{"formula": "gas-phase protolysis SiH(N(CH3)2)3 + CH3OH → Si(N(CH3)2)3(OCH3) + H2", "xc": "transition-state theory with Eckart tunneling on ωB97M-V//ωB97X-D3(BJ)", "remark": "this method missed its lab check on rates", "log10 of the rate constant in cm³ molecule⁻¹ s⁻¹ (100 °C, high-pressure limit)": -32.7, "log10 of the rate constant in cm³ molecule⁻¹ s⁻¹ (200 °C, high-pressure limit)": -29.0, "log10 of the rate constant in cm³ molecule⁻¹ s⁻¹ (300 °C, high-pressure limit)": -26.5, "log10 of the rate constant in cm³ molecule⁻¹ s⁻¹ (400 °C, high-pressure limit)": -24.7}
{"formula": "θ-Al2O3", "sg": "C2/m", "case": "vacancy of O next to interstitial H, charge 0, spin 1/2, on the O site with 3 Al at a mean 1.79 Å, about Cs symmetry, nucleus: Al with 1 H at 1.72 Å and 5 O at 1.85 to 2.01 Å, 3.37 Å from the atom with the most spin", "xc": "r²SCAN on HSE06 geometries", "remark": "this charge is never the stable one; the sign means little, as η is near 1", "quadrupole coupling eQVzz/h of ²⁷Al [MHz]": 4.56}
{"formula": "HfN", "sg": "Fm-3m", "case": "freestanding 0.48-nm-thick (110)-oriented thin film, 3 atomic layers", "xc": "RPBE on rescaled r²SCAN geometries", "largest atomic magnetic moment [μB]": 0.29, "lowest atomic magnetic moment (negative if opposed to the largest) [μB]": -0.01, "net sum of the atomic magnetic moments (per 6-atom cell) [μB]": 0.58}
{"formula": "diamond-cubic Ge", "case": "Cu_Ge center, at the measured lattice, charge -1, spin 1, about C3v symmetry, nucleus: Ge with 1 Cu at 2.35 Å and 3 Ge at 2.44 to 2.46 Å, 2.35 Å from the atom with the most spin, mean of 3 alike", "xc": "PBEsol on HSE06 geometries", "remark": "the ground state is unsure; probably depends on the cell's size; sensitive to the k-mesh; the isotropic part lacks core polarization", "isotropic ⁷³Ge hyperfine coupling a [MHz]": -22.0, "axial ⁷³Ge hyperfine coupling b (A∥ = a + 2b) [MHz]": -2.96}
{"formula": "the reaction NiCp(NO)* → Ni(Cp)* + NO* on Ni/Si-terminated NiSi(111) precovered with 4.3 I per nm²", "case": "1.16 nm² cell", "xc": "rev-vdW-DF2", "remark": "the layer rearranges into a higher form than its reference, and a lower one may exist; a lower path, on which other bonds change too, may exist", "Ni-N distance in the transition state (breaking bond) [Å]": 3.55, "magnitude of the transition state's imaginary frequency (rigid slab) [cm-1]": 60, "net Bader charge on the adsorbate in the transition state [e]": -2.19, "zero-point correction to the forward barrier [eV]": 0.00}
{"formula": "amorphous indium zinc oxide with an atomic In:Zn ratio of 1:2", "case": "Zn atom (bonded to 4 O; 3.68 Å from the defect) at an O vacancy (charge +2; the missing O was bonded to 2 In and 2 Zn; nearest metals Zn at 1.9 Å, In at 1.9 Å, Zn at 2.0 Å, In at 2.5 Å and Zn at 3.0 Å)", "xc": "r2SCAN", "remark": "such values missed their lab check; a learned potential made the glass", "quadrupole coupling C_Q of ⁶⁷Zn [MHz]": -12.0, "field-gradient asymmetry η": 0.80}
{"formula": "(101) face of α-cristobalite (SiO2) bearing 4.9 single silanols (≡Si–OH) per square nanometre", "case": "reaction O-SiMe(OMe)2* + H2O → O-SiMe(OH)(OMe)* + MeOH (co-reactant's ligand exchange; following O-H* + SiMe(OMe)3 → O-SiMe(OMe)2* + MeOH; the grafted Si is bonded to one O of the surface), 1.63 nm² cell", "xc": "transition-state theory on HSE06-D3(BJ)//r²SCAN+rVV10", "remark": "r2SCAN+rVV10 missed its lab check on barriers; a higher saddle may lie on the way", "log10 of the rate of crossing the barrier in s⁻¹ (from the gas at 1 Torr, per free site, 100 °C)": -7.7, "log10 of the rate of crossing the barrier in s⁻¹ (from the gas at 1 Torr, per free site, 200 °C)": -6.0, "log10 of the rate of crossing the barrier in s⁻¹ (from the gas at 1 Torr, per free site, 300 °C)": -4.9, "log10 of the rate of crossing the barrier in s⁻¹ (from the gas at 1 Torr, per free site, 400 °C)": -4.1, "log10 of the rate constant of crossing the barrier in s⁻¹ (from the adsorbed state, 100 °C)": -5.4, "log10 of the rate constant of crossing the barrier in s⁻¹ (from the adsorbed state, 200 °C)": -2.0}
{"formula": "β-Si3N4", "sg": "P63/m", "case": "Hg on Si's site, charge +1, spin 3/2, about C1 symmetry, nucleus: N with 2 Si at 1.71 Å and 1 Hg at 2.15 Å, 3.19 Å from the atom with the most spin", "xc": "HSE06", "remark": "the ground state is unsure", "isotropic ¹⁴N hyperfine coupling a [MHz]": 6.96, "axial ¹⁴N hyperfine coupling b (A∥ = a + 2b) [MHz]": 10.1, "quadrupole coupling eQVzz/h of ¹⁴N [MHz]": 4.20, "field-gradient asymmetry η": 0.52, "net spin on the atom (in its Voronoi cell) [electrons]": 0.613, "net s spin on the atom (in its PAW sphere) [electrons]": 0.015}
{"formula": "gaseous TaCl3(Me-amd)", "case": "name: trichloro(N,N'-dimethylacetamidinato)tantalum", "xc": "ωB97M-V//ωB97X-D3(BJ)", "remark": "not checked against measurements; a ground state's spin is unsure; spin-contaminated", "adiabatic electron affinity [eV]": 1.12}
{"formula": "(10-10) surface of fluorinated wurtzite-type ZnO, 11.9 F atoms/nm²", "case": "ligand transfer F* + AlF(CH3)2 → CH3* + AlF2(CH3), which hands CH3 to a top Zn atom (originally bonded to 4 F and 1 O), 1.34 nm² cell", "xc": "HSE06-D3(BJ)//r²SCAN+rVV10", "remark": "not checked against measurements; the surface is metastable, as it has a lower form", "energy of the most strongly bound state found (relative to the separated reactants) [eV]": -2.45, "reaction energy (from the most strongly bound state found to the separated products) [eV]": 2.04}
{"formula": "amorphous Ga2O3", "case": "O atom (bonded to 3 Ga; 3.88 Å from the defect) at interstitial H (charge +1; as a hydroxyl; nearest metals Ga at 2.3 Å, Ga at 2.4 Å, Ga at 2.7 Å, Ga at 2.7 Å and Ga at 3.0 Å)", "xc": "r2SCAN", "remark": "not checked against measurements; a learned potential made the glass; without the cell's charged background, about 0.2 eV higher per unit of positive charge; with the core hole its sign may differ", "initial-state O 1s binding-energy shift (relative to its element's mean in the defect-free film) [eV]": 0.65, "initial-state O 1s binding-energy shift (relative to the same atom without the defect) [eV]": 0.26}
{"formula": "overall reaction ScBr3(g) + (5/2) SiH3Cl(g) = ScSi(s) + (3/2) SiBr2(g) + (5/2) H2(g) + (5/2) HCl(g)", "xc": "CCSD(T) with measured sublimation enthalpies and rev-vdW-DF2's formation energy of the solid", "reaction enthalpy at 298 K [eV]": 4.20}
{"formula": "a shorted capacitor of tetragonal (P4mm) KNbO3 (001) between V(001) electrodes", "case": "16 cation planes thick, ending in NbO2 below and KO above, bcc V strained to fit the film, abrupt single-domain model, polarized away from the top interface", "xc": "HSE06 band edges on the r²SCAN+rVV10 line-up", "remark": "this method missed its lab check; the electrode is strained by up to 5.8%; sensitive to the k-mesh; carriers spilled into the film in r2SCAN+rVV10, so barriers and fields reflect a pinned band edge, not the interface", "electron barrier (interface that the polarization points away from) [eV]": -0.16, "electron barrier (interface that the polarization points toward) [eV]": 0.00, "hole barrier (interface that the polarization points away from) [eV]": 3.07, "hole barrier (interface that the polarization points toward) [eV]": 2.92}
{"formula": "0.25 ML O(hcp)/Ru(0001)-(2×2)", "case": "C atom (in C6H8Ru; bonded to 2 H and 2 C; one of 2 alike) of reacted (benzene)(1,3-cyclohexadiene)ruthenium (split into C6H8Ru (on O and Ru) and C6H6 (with no bond to the surface)), coverage 0.99 per nm²", "xc": "r²SCAN+rVV10", "remark": "other products may be lower", "shortest bond length C-H [Å]": 1.09, "longest bond length C-H [Å]": 1.10, "shortest bond length C-C [Å]": 1.51, "longest bond length C-C [Å]": 1.54, "height above the adsorbate-free surface's top heavy atom [Å]": 3.5}
{"formula": "bare Ni(111) surface", "case": "ordered monolayer of the phosphonic acid C11H25O4P (R-PO(OH)2 → RPO3H* + ½ H2, R = 11-hydroxyundecyl), 3.21 molecules per nm², 1 per cell", "xc": "rev-vdW-DF2", "remark": "not checked against measurements", "reaction energy per molecule (from the uncoated surface and the gas, negative if favourable) [eV]": -2.38, "reaction energy per area (from the uncoated surface and the gas, negative if favourable) [eV/nm²]": -7.6, "work function of the uncoated surface [eV]": 5.38}
{"formula": "InSb (F-43m) with S on 1.56% of the Sb sites (2.3×10²⁰ cm⁻³)", "case": "periodic array of neutral dopants, at the undoped r2SCAN+rVV10 lattice, no spin-orbit coupling", "xc": "r2SCAN", "remark": "not checked against measurements; the band is ill-defined at some k-points", "band velocity relative to the undoped band's (corrected for the array's band folding, at the Fermi surface)": 0.99, "spectral weight kept by the unfolded band (at the Fermi surface) [%]": 94, "share of the band on S (at the Fermi surface) [%]": 1.2, "share of the band on the replaced atom before doping (at the Fermi surface) [%]": 0.7}
{"formula": "ZrN", "sg": "Fm-3m", "case": "Cd diffusion by exchange with a vacancy, on Zr's site, paired with a vacancy of Zr", "xc": "r2SCAN", "remark": "not checked against measurements; activation energies built on it missed their lab check", "migration barrier (in all three dimensions) [eV]": 4.02, "top of the highest hop in which the guest moves (above the lowest guest-vacancy pair) [eV]": 1.20}
{"formula": "polar orthorhombic Pca2₁ HfO2 with an O vacancy at the 180° domain wall on (010)", "case": "with the tetragonal pattern kept and the polar layers in register, charge +1, defect at (0.25, 0.25, 0.25) of the non-polar parent's cell, 4-fold O site, one defect per 53 Å² of wall", "xc": "LDA on r²SCAN+rVV10 geometries", "remark": "not checked against measurements; uncorrected for its images' field, which can attract the wall", "binding energy to the wall (positive if they attract) [eV]": 0.468, "size of its energy difference between the two domains [eV]": 0.000}
{"formula": "N diffusion along the Σ3 (111)[1-10] symmetric tilt grain boundary in bcc Mo", "xc": "r2SCAN", "remark": "this method missed its lab check", "segregation energy from its most stable site in bulk Mo (negative if bound) [eV]": -2.46}
{"formula": "gaseous AlH(NHMe)", "case": "name: hydrido(methylamido)aluminium", "xc": "G0W0@ωB97X-D3(BJ)//ωB97X-D3(BJ)", "remark": "not checked against measurements", "binding energy of occupied level 1 (counted from the highest, with levels of like energy grouped) [eV]": 7.9, "binding energy of occupied level 2 (counted from the highest, with levels of like energy grouped) [eV]": 9.3, "binding energy of occupied level 3 (counted from the highest, with levels of like energy grouped) [eV]": 11.5, "binding energy of occupied level 4 (counted from the highest, with levels of like energy grouped) [eV]": 12.0, "binding energy of occupied level 5 (counted from the highest, with levels of like energy grouped) [eV]": 13.1, "binding energy of occupied level 6 (counted from the highest, with levels of like energy grouped) [eV]": 13.4}
{"formula": "Na adatom on bare AlN(10-10)", "xc": "r²SCAN+rVV10", "remark": "this method missed its lab check on barriers", "hopping diffusion barrier in the easiest direction [eV]": 0.041, "hopping diffusion barrier in the second easiest direction [eV]": 0.801}
{"formula": "hydrogenated amorphous silicon, with 10% H (modelled as H12Si108)", "case": "one Kr atom", "xc": "transition-state theory on rev-vdW-DF2 on r²SCAN+rVV10 geometries", "remark": "not checked against measurements; a learned potential made the glass; uncertain by an order of magnitude or more; a real film may be far more permeable; in some cells a lower path may be missing", "log10 of the permeability in mol/(m s Pa) (dilute gas, 25 °C, median over 5 cells)": -89.9, "log10 of the permeability in mol/(m s Pa) (dilute gas, 200 °C, median over 5 cells)": -62.0, "log10 of the permeability in mol/(m s Pa) (dilute gas, 400 °C, median over 5 cells)": -47.9}
{"formula": "TiSi", "sg": "Pnma", "case": "(101) surface, FeB-type structure, axes b < c < a, 15.8 Å slab, relaxed in the 1×1 cell, cut between atomic planes 0.38 Å apart, with Ti outermost on both sides, for the outermost Si atom", "xc": "r2SCAN", "remark": "r2SCAN probably overstates the clean faces' magnetism", "outward displacement from the bulk site [Å]": 1.55, "lateral displacement from the bulk site [Å]": 2.14, "Bader charge [e]": -0.84, "shortest Si-Si distance [Å]": 2.315}
{"formula": "IrO2", "sg": "P42/mnm", "case": "Ga_Ir center", "xc": "r2SCAN", "remark": "not checked against measurements", "solution energy (against bulk Ga and bulk Ir) [eV]": -2.66}